Simulation summary

Q: What does r²SCAN give for orthorhombic Hf2CSi in Imm2, orthorhombic?
A: The density of states within about 0.4 eV of the Fermi level is 0.628 states/eV per atom.

Task: estimate the GGA-PBE result for monoclinic PtPdTe2 in Pm, monoclinic.
Answer: density of states within about 0.4 eV of the Fermi level 0.266 states/eV per atom

Task: estimate the GGA-PBEsol result for a Pb_{Ga} center in rhombohedral AlGaNAs in R3m, rhombohedral (1 of 7 replaced).
Answer: density of states within about 0.4 eV of the Fermi level 0.229 states/eV per atom

Task: estimate the LAK result for a neutral Al-on-Hf antisite in C14 HfAl2 in P63/mmc (36-atom cell).
Answer: density of states within about 0.4 eV of the Fermi level 0.349 states/eV per atom

Q: What does PBE+D3(BJ) give for orthorhombic MoNbSe4 in Pmma, orthorhombic (remark: doubtful)?
A: The density of states within about 0.4 eV of the Fermi level is 0.494 states/eV per atom.

Task: estimate the GGA-PBEsol result for Ge2Si2C in R3m.
Answer: density of states within about 0.4 eV of the Fermi level 0.159 states/eV per atom

Task: estimate the r²SCAN result for a neutral Zr_{C} center in Zr2CS MAX phase in P63/mmc, hexagonal (32 atoms per supercell).
Answer: density of states within about 0.4 eV of the Fermi level 0.300 states/eV per atom

Q: What does optB86b-vdW give for a neutral Hf-on-Ti antisite (site 2 of 2) in HfTi2TaSi8 in Pm (24-atom cell)?
A: The density of states within about 0.4 eV of the Fermi level is 0.360 states/eV per atom.

Task: estimate the r²SCAN result for orthorhombic Ni3CoHf2Si4 in C222, orthorhombic.
Answer: density of states within about 0.4 eV of the Fermi level 0.435 states/eV per atom, spin polarisation near the Fermi level -0.91 % and largest spin moment on one atom 0.976 μB

Q: What does GGA-PBEsol give for monoclinic GaCr2AuO4 in C2/m, monoclinic (at a (001) biaxial strain of -1%, indices referred to the ordered structure's axes) (remark: not the ground state)?
A: The density of states within about 0.4 eV of the Fermi level is 0.268 states/eV per atom, the spin polarisation near the Fermi level is 27.32 % and the largest spin moment on one atom is 2.265 μB.

Q: What does r²SCAN give for monoclinic ordered Zr0.25Ti0.75N in C2/m, monoclinic?
A: The density of states within about 0.4 eV of the Fermi level is 0.392 states/eV per atom.

Task: estimate the GGA-PBEsol result for PdPtCd4MgZn in Fmm2.
Answer: density of states within about 0.4 eV of the Fermi level 0.367 states/eV per atom

Q: What does LDA give for tetragonal ordered NaMnP0.5As0.5 in P4mm, tetragonal?
A: The density of states within about 0.4 eV of the Fermi level is 0.595 states/eV per atom, the spin polarisation near the Fermi level is -18.69 % and the largest spin moment on one atom is 1.888 μB.

Q: What does GGA-PBE give for a Hf_{Zr} center in cubic TaZrBa2O6 in Fm-3m, cubic (1 of 4 replaced) (remark: doubtful)?
A: The density of states within about 0.4 eV of the Fermi level is 0.179 states/eV per atom.

Q: What does GGA-PBE give for tetragonal W2Zr in I41/amd, tetragonal ((001) biaxial strain, ε_∥ = -2.4%)?
A: The density of states within about 0.4 eV of the Fermi level is 0.488 states/eV per atom.

Q: What does GGA-PBE give for an As_{Si} center (next to 3 Mn and 6 Sc) in hexagonal MnScSi in P-62m, hexagonal (11.1% As substitution)?
A: The density of states within about 0.4 eV of the Fermi level is 0.557 states/eV per atom, the spin polarisation near the Fermi level is -20.71 %, the net spin moment of the cell is 18.82 μB and the largest spin moment on one atom is 2.557 μB.